hydrogenated amorphous silicon carbonitride (SiCN:H) with 21% H (modelled as Si46N32C26H28), reaction Si-C + NH3 → Si-NH2 + H-C of one molecule with one Si-C bond, at one 1.92 Å bond picked for a low transition state, with the attacked Si bonded to 1 H, 1 N and 2 C, and the leaving C to 1 H and 3 Si at angles of 97°, 112° and 133° to the bond by rev-vdW-DF2 on r²SCAN+rVV10 geometries (remark: barely checked against measurements; the glass is a bond-switching model; this glass's gap and easiest reactions may be those of defects; probably about 0.2 eV too low, to judge by coupled cluster on molecules) → energy of the transition state with respect to the separated reactants (free molecule and glass) 0.69 eV, activation barrier ΔE‡ referenced to the molecule's most stable precursor state at the bond 1.11 eV
clean Ru(0001), reaction Hf(OtBu)4 → C16H35HfO4* + H* (by C-H scission; Hf(OtBu)4 = tetrakis(tert-butoxo)hafnium) at a full inhibitor layer of trimethoxy(propyl)silane (bound by Si(nPr)(OMe)3 → SiC6H15O3* + ½ H2; 1.9 per nm²), less one molecule per cell,, 1.57 nm² surface unit cell by rev-vdW-DF2//r²SCAN+rVV10 (remark: not checked against measurements) → ΔE_TS (vs. separated reactants) -0.23 eV, energy barrier with respect to the adsorbed state 0.78 eV, ΔE_TS = E_TS(with inhibitor) − E_TS(without inhibitor), best site on each surface 1.31 eV, reaction energy with the products still adsorbed, referenced to the separated reactants -1.12 eV